Simulation summary

- CuGa4Al [I4/mcm]: HSE (remark: doubtful: it includes the strain energy of another functional's geometry) ΔHf -0.02 eV per atom
- triclinic MgCd3Ti4N8 [P1]: PET-OMat-S+D3(BJ) (machine-learned potential) ΔHf -0.91 eV per atom
- orthorhombic Fe3C [Pnma]: MACE-MPA-0 (machine-learned potential) ΔHf 0.02 eV per atom [experiment: formation enthalpy 25.1 kJ/mol (298 K)]
- Ga2Te5 [Cmc21]: LDA (remark: doubtful: it includes the strain energy of another functional's geometry) ΔHf -0.19 eV per atom
- orthorhombic Y6PtZn5 [Cmmm]: HSE (remark: doubtful: it includes the strain energy of another functional's geometry) ΔHf -0.57 eV per atom
- IrIn3 [Cmcm]: GGA-PBEsol ΔHf -0.16 eV per atom
- hexagonal Zr6CuAs2 [P-62m]: TM (remark: doubtful: it includes the strain energy of another functional's geometry) ΔHf -0.74 eV per atom
- InAlS2 [P-1]: HSE ΔHf -0.89 eV per atom
- tetragonal LaRhAsF [P4/nmm]: GGA-PBEsol ΔHf -2.06 eV per atom
- trigonal BaSn2Te3 [P-3m1]: optB88-vdW (remark: doubtful: it includes the strain energy of another functional's geometry) ΔHf -0.77 eV per atom
- rhombohedral YRu4As6P6 [R-3]: vdW-DF3-opt2 (remark: doubtful: it includes the strain energy of another functional's geometry) ΔHf -0.52 eV per atom
- orthorhombic MgAuO2 [Cmmm]: r²SCAN (remark: doubtful: two programs disagree under PBEsol) ΔHf -1.55 eV per atom
- tetragonal BaRuIrAs2 [I-4m2]: r²SCAN ΔHf -0.82 eV per atom
- orthorhombic BaSr3Ca4Bi4S2 [Amm2]: GGA-PBEsol ΔHf -1.31 eV per atom
- cubic K2CoF6 [Fm-3m]: GGA-PBEsol (remark: doubtful) ΔHf -2.29 eV per atom
- monoclinic Lu4Te3S3O [C2]: MACE-MPA-0 (machine-learned potential) ΔHf -1.83 eV per atom